Simulation summary

Within Boltzmann equation in PBEsol, HgZrV2O8 (I-4) (temperature: 300) is found to have a directionally averaged phonon thermal conductivity at 300 K calculated with PBEsol of 2.78 W/(m·K).

CdGeN2 (I-42d) (temperature: 300) was studied in Boltzmann equation in PBEsol, where its directionally averaged phonon thermal conductivity at 300 K calculated with PBEsol equals 27.4 W/(m·K).